RPBE//r2SCAN+rVV10 run on clean InAs(110), reaction Zn(C2H5)2(g) → ZnC2H5* + C2H5* (dissociative adsorption; ZnC2H5 goes to the As atom and C2H5 to the In atom) at two bonded surface atoms (bare In and bare As), 1.57 nm² cell (remark: not checked against measurements) finished: energy of adsorption before reaction, with negative values for bound states = 0.42 eV, energy of the product relative to the separated reactants = -0.08 eV
rev-vdW-DF2//r2SCAN+rVV10 run on α-cristobalite SiO2(101) surface with 4.9 single silanol groups/nm², reaction Sn-O-H* + Sn(NMe2)4 → Sn-O-Sn(NMe2)3* + HNMe2 (next cycle's ligand exchange; following O-H* + SnCl4 → O-SnCl3* + HCl and then O-SnCl3* + H2O → O-SnCl2(OH)* + HCl and then O-SnCl2(OH)* + H2O → O-SnCl(OH)2* + HCl and then O-SnCl(OH)2* + H2O → O-Sn(OH)3* + HCl; the grafted Sn is bonded to one O and one OH of the surface), cell area 1.63 nm² (remark: not checked against measurements; the starting surface has a lower form) finished: energy change on reactant adsorption (adsorbed minus separated) = -1.87 eV, overall reaction energy ΔE (isolated reactants → isolated products) = -1.21 eV, overall reaction energy at the most favourable site found (isolated reactants → isolated products) = -1.53 eV, net energy change for adsorption plus surface reaction, starting from separated reactants and excluding product desorption = -2.50 eV, energy change on desorption of the product molecule (adsorbed → gas) = 1.30 eV
rev-vdW-DF2//r2SCAN+rVV10 run on β-Si3N4(0001) surface with 6.0 F atoms and 6.0 NH groups per nm², etch step (*N)2SiF2 + CH3F(g) → (*N)SiF3 + *N(CH3) (CH3F breaking the Si-N back bond; once the site has reacted with 1 HF; the site also has a dative bond to *NH2), cell area 1.50 nm² (remark: not checked against measurements) finished: energy change on adsorption of the intact reactant (negative if bound) = -0.25 eV, E(product) − E(separated reactants) = 0.34 eV
rev-vdW-DF2//r2SCAN+rVV10 run on hydroxylated m-ZrO2(-111) (4.5 bridging OH nm⁻²), reaction O-AlMe(OiPr)* + H2O → O-Al(OH)(OiPr)* + CH4 (co-reactant's ligand exchange; following O-H* + AlMe2(OiPr) → O-AlMe(OiPr)* + CH4; the grafted Al is bonded to two O of the surface), cell area 1.33 nm² (remark: not checked against measurements; includes a rearrangement of the surface) finished: energy change on reactant adsorption (adsorbed minus separated) = -1.13 eV
rev-vdW-DF2//r2SCAN+rVV10 run on clean GaAs(110), reaction H2O(g) → OH* + H* (dissociative adsorption; OH goes to the Ga atom and H to the As atom) at two bonded surface atoms (bare Ga and bare As), 1.35 nm² cell (remark: not checked against measurements) finished: energy of adsorption before reaction, with negative values for bound states = -0.80 eV, energy of the product relative to the separated reactants = 0.08 eV, energy of the product at the best site found, relative to the separated reactants = -0.35 eV
ωB97M-V//r2SCAN+rVV10 run on hydroxylated h-La2O3(0001) with 10.0 OH/nm², reaction O-TaCl4* + H2O → O-TaCl3(OH)* + HCl (co-reactant's ligand exchange; following O-H* + TaCl5 → O-TaCl4* + HCl; the grafted Ta is bonded to two O of the surface; one surface proton has also moved), 1.20 nm² supercell (remark: not checked against measurements; that state lies past the path's highest saddle) finished: energy of adsorption before reaction, with negative values for bound states = -0.83 eV
RPBE//r2SCAN+rVV10 run on hydroxylated anatase TiO2(001), with 4.7 terminal OH per nm², reaction O-H* + SiH3(NiPr2) → O-SiH3* + HNiPr2 (first ligand exchange), 1.28 nm² cell (remark: not checked against measurements) finished: energy of adsorption before reaction, with negative values for bound states = 0.19 eV, reaction energy ΔE, separated reactants → separated products = -0.68 eV, E_rxn with the gaseous product still adsorbed, relative to the separated reactants = -0.18 eV, energy needed to release the adsorbed product into the gas phase = -0.50 eV
RPBE//r2SCAN+rVV10 run on Si0.5Ge0.5(100)-(2×1), with one H on each dimer atom, reaction Si-H* + AlCl3 → Si-AlCl2* + HCl (ligand exchange on a hydrogen-ended surface), 1.22 nm² cell (remark: not checked against measurements; one random arrangement of the alloy) finished: energy of adsorption before reaction, with negative values for bound states = 0.14 eV, reaction energy ΔE, separated reactants → separated products = 1.13 eV, E_rxn with the gaseous product still adsorbed, relative to the separated reactants = 1.01 eV, energy needed to release the adsorbed product into the gas phase = 0.12 eV
r2SCAN+rVV10 run on (110) surface of silicon with every outermost atom terminated by a single hydrogen atom, etch step (*Si)(*SiH)2SiH + Br2(g) → (*Si)(*SiH)2SiBr + HBr(g) (Br2 replacing H), cell area 1.25 nm² (remark: not checked against measurements) finished: energy change on adsorption of the intact reactant (negative if bound) = -0.30 eV, overall reaction energy (isolated reactants to isolated products) = -1.95 eV
r2SCAN+rVV10 run on fluorinated α-Al2O3(0001), θ(F) = 10.2 nm⁻², ligand transfer F* + AlCl2(CH3) → Cl* + AlFCl(CH3), which hands Cl to a top Al atom (originally bonded to 2 O and 2 F), 1.37 nm² supercell (remark: not checked against measurements; the starting site has a lower form) finished: energy of adsorption before the reaction step (negative if bound) = -1.67 eV, overall reaction energy, separated reactants to separated products = -0.04 eV, energy change from the separated reactants to the products as adsorbed, desorption not included = -1.42 eV, energy of the desorbed gaseous product relative to its adsorbed state = 1.39 eV
r2SCAN+rVV10 run on H/Ge(110), reaction Ga(CH3)3(g) + H* → Ga(CH3)2* + CH4(g) (exchange with a surface group; the two bonds swap partners) at a surface Ge atom, 1.36 nm² supercell (remark: not checked against measurements) finished: energy of adsorption before reaction, with negative values for bound states = -0.43 eV, reaction energy ΔE, separated reactants → separated products = -1.07 eV, E_rxn with the gaseous product still adsorbed, relative to the separated reactants = -1.22 eV, energy needed to release the adsorbed product into the gas phase = 0.15 eV
r2SCAN+rVV10 run on H-terminated 4H-SiC(0001) (one H per surface Si atom), etch step (*C)3Si• + IF5(g) → (*C)3SiF + IF4(g) (the dangling bond taking F from IF5), cell area 0.98 nm² (remark: not checked against measurements; on the hexagonally stacked one of this polytype's two terraces) finished: energy change on adsorption of the intact reactant (negative if bound) = -0.21 eV, overall reaction energy (isolated reactants to isolated products) = -2.52 eV, energy of reaction from infinitely separated reactants to surface-bound products prior to desorption = -2.85 eV, energy required to desorb the volatile reaction product = 0.32 eV
HSE06-D3(BJ)//r2SCAN+rVV10 run on otherwise H-covered diamond(001)-2×1, reaction C2H2(g) → C2H2* (addition to dangling bonds; one C atom bonds to each site) at the two atoms of one dimer (bare C and bare C), 1.01 nm² supercell (remark: not checked against measurements) finished: energy of adsorption before reaction, with negative values for bound states = -0.26 eV, energy of the product relative to the separated reactants = -3.99 eV
ωB97M-V//r2SCAN+rVV10 run on LaF3(0001), ligand transfer F* + Al(CH3)2(OCH3) → OCH3* + AlF(CH3)2, which hands OCH3 to a top La atom (originally bonded to 9 F), 1.33 nm² cell (remark: not checked against measurements) finished: energy of adsorption before the reaction step (negative if bound) = -2.28 eV
HSE06-D3(BJ)//r2SCAN+rVV10 run on (-111) surface of monoclinic HfO2, hydroxylated with 2.3 terminal and 2.3 bridging OH per nm², reaction O-BCl2* + H2O → O-BCl(OH)* + HCl (co-reactant's ligand exchange; following O-H* + BCl3 → O-BCl2* + HCl; the grafted B is bonded to two O of the surface), cell area 1.31 nm² (remark: not checked against measurements; the reference surface relaxed to a lower form) finished: energy change on reactant adsorption (adsorbed minus separated) = -1.21 eV, overall reaction energy at the most favourable site found (isolated reactants → isolated products) = -0.18 eV
r2SCAN+rVV10 run on hydroxyl-terminated β-Ga2O3(010), 5.8 terminal OH and 5.8 bridging OH per nm², reaction O-GaEt2* + O3 → O-GaEt(CH2CH2-OOOH)* (oxidant's insertion; following O-H* + GaEt3 → O-GaEt2* + C2H6; the grafted Ga is bonded to one O and one OH of the surface), 1.37 nm² supercell (remark: not checked against measurements; an electron probably moves on adsorption; the surface has already gained unpaired spins) finished: energy of adsorption before reaction, with negative values for bound states = -1.51 eV
r2SCAN+rVV10 run on fluorinated (111) facet of bixbyite Y2O3 carrying 3.1 F per square nanometre, ligand transfer F* + Si(CH3)4 → CH3* + SiF(CH3)3, which hands CH3 to a top Y atom (originally bonded to 3 O and 3 F), 1.94 nm² supercell (remark: not checked against measurements; the reagent may bind far more strongly at the surface's O) finished: energy of adsorption before the reaction step (negative if bound) = -0.49 eV
rev-vdW-DF2//r2SCAN+rVV10 run on bare Ti(0001) facet, reaction NH3 → NH2* + H* (dissociative adsorption), 1.19 nm² supercell (remark: not checked against measurements; its electronic state is in doubt; r2SCAN+rVV10's magnetism here may be an artefact) finished: energy of adsorption before reaction, with negative values for bound states = -1.15 eV, energy of the product relative to the separated reactants = -2.49 eV, energy of the product at the best site found, relative to the separated reactants = -2.85 eV
RPBE//r2SCAN+rVV10 run on monolayer MoS2, with one top S in 16 missing, reaction AlMe3 → AlMe2* + Me* (dissociative adsorption), 1.40 nm² supercell (remark: not checked against measurements) finished: energy of adsorption before reaction, with negative values for bound states = 0.30 eV, energy of the product at the best site found, relative to the separated reactants = 1.91 eV
r2SCAN+rVV10 run on chlorine-passivated germanium (001) surface with 2×1 periodicity, reaction BH3(g) + Cl* → BH2* + HCl(g) (exchange with a surface group; the two bonds swap partners) at a surface Sn atom next to Ge, 2.56 nm² supercell (remark: not checked against measurements) finished: energy of adsorption before reaction, with negative values for bound states = -0.60 eV, reaction energy ΔE, separated reactants → separated products = 0.24 eV
rev-vdW-DF2//r2SCAN+rVV10 run on bare Pt(111), reaction NH3 → NH2* + H* (dissociative adsorption), 1.07 nm² cell (remark: not checked against measurements; its electronic state is in doubt) finished: energy of adsorption before reaction, with negative values for bound states = -1.14 eV, energy of the product relative to the separated reactants = 0.09 eV, energy of the product at the best site found, relative to the separated reactants = -0.50 eV
HSE06-D3(BJ)//r2SCAN+rVV10 run on NH2/H-terminated GaN(10-10) (one NH2 per surface Ga, one H per surface N), etch step *NH + HF(g) → F (held as an anion, near the surface but with no covalent bond to it) + *NH-H (HF splitting its H-F bond), cell area 0.99 nm² (remark: not checked against measurements) finished: energy change on adsorption of the intact reactant (negative if bound) = -0.58 eV